Computed values

Co3 Cu2 (space group #164), +3.6% axial strain in the [0001] direction; BLYP; net magnetization: 0.92 Bohr magnetons per atom
Cd3 S3 Se2 Zn2 (space group #8), +0.75% axial strain in the [001] direction; DFT-r2SCAN; V/N: 24.2 Å3/atom